Within rev-vdW-DF2, CuGe$_{2}$SnTe$_{5}$ [P3m1] is found to have a formation energy from the elements of -0.07 eV atom⁻¹.

ordered In$_{0.75}$Ga$_{0.25}$Sb [Cm] was studied in PBE, where its formation energy from the elements equals -0.11 eV atom⁻¹.

FeNi$_{2}$Hg$_{3}$ [Fd$\bar{3}$m] was studied in PBE, where its formation energy from the elements equals 0.18 eV atom⁻¹.

Ga7AlP8 [P-4m2] was studied in PET-OMat-S (machine-learned potential), where its formation energy from the elements equals -0.45 eV atom⁻¹.

Within MS2, a sheet of Ta2Se3S (remark: doubtful: it includes the strain energy of another functional's geometry) is found to have a formation energy from the elements of -0.89 eV atom⁻¹.

Within rev-vdW-DF2, ScBN$_{2}$ [P$\bar{6}$m2] is found to have a formation energy from the elements of 0.22 eV atom⁻¹.

GaInAsN [Pmm2] was studied in PET-OMat-S (machine-learned potential), where its formation energy from the elements equals -0.01 eV atom⁻¹.

Si$_{4}$C$_{3}$Ge [P3m1] was studied in LDA (remark: doubtful: it includes the strain energy of another functional's geometry), where its formation energy from the elements equals 0.10 eV atom⁻¹.

ordered Zr$_{0.125}$Ti$_{0.875}$Si [Pmmm] was studied in revTPSS (remark: doubtful: it includes the strain energy of another functional's geometry), where its formation energy from the elements equals -0.65 eV atom⁻¹.

Within LDA, HfVSiGe [Cm] (remark: doubtful: it includes the strain energy of another functional's geometry) is found to have a formation energy from the elements of -0.33 eV atom⁻¹.

Within r²SCAN, Sc$_{2}$AlAs$_{3}$ [P$\bar{6}$m2] (remark: doubtful: it includes the strain energy of another functional's geometry) is found to have a formation energy from the elements of -1.01 eV atom⁻¹.

Pb$_{4}$SSe$_{2}$Te [Pm] was studied in PET-OMat-S (machine-learned potential) (remark: doubtful: it includes the strain energy of another functional's geometry), where its formation energy from the elements equals -0.50 eV atom⁻¹.

Experimentally, GaPO4 (P3121) has a formation enthalpy of -1413 kJ/mol (trigonal). quartz-type gallium phosphate was studied in SevenNet-l3i5 (machine-learned potential), where its formation energy from the elements equals -2.12 eV atom⁻¹.

RuAg$_{2}$ [Fm$\bar{3}$m] was studied in LAK (remark: doubtful: it includes the strain energy of another functional's geometry), where its formation energy from the elements equals 0.89 eV atom⁻¹.

AlBAs$_{2}$ [Amm2] was studied in PET-OMAD-S (machine-learned potential) (remark: doubtful: it includes the strain energy of another functional's geometry), where its formation energy from the elements equals 0.41 eV atom⁻¹.

Within r2SCAN+rVV10, WPtSe$_{2}$Te$_{2}$ [P2/m] (remark: doubtful: it includes the strain energy of another functional's geometry) is found to have a formation energy from the elements of -0.14 eV atom⁻¹.

TlGaBi$_{2}$ [P$\bar{4}$m2] was studied in TPSS (remark: doubtful: it includes the strain energy of another functional's geometry), where its formation energy from the elements equals 0.04 eV atom⁻¹.

SnZn3O4 [Cm] was studied in PBE, where its formation energy from the elements equals -1.21 eV atom⁻¹.

Within PBEsol, WNbIr$_{2}$Co$_{4}$ [Amm2] is found to have a formation energy from the elements of -0.28 eV atom⁻¹.

sodium antimonate (NaSbO$_{3}$) [R3c] was studied in PBEsol, where its formation energy from the elements equals -1.37 eV atom⁻¹.

TaNb2P3 [Immm] was studied in PBE, where its formation energy from the elements equals -0.58 eV atom⁻¹.

Within r²SCAN, In$_{2}$AlN$_{3}$ [R3] is found to have a formation energy from the elements of -0.54 eV atom⁻¹.

MoTaSTe$_{3}$ [P3m1] was studied in LDA (remark: doubtful: it includes the strain energy of another functional's geometry), where its formation energy from the elements equals -0.52 eV atom⁻¹.

Within PBEsol, Nb$_{3}$N$_{2}$ [R$\bar{3}$m] (remark: doubtful: it includes the strain energy of another functional's geometry) is found to have a formation energy from the elements of -1.03 eV atom⁻¹.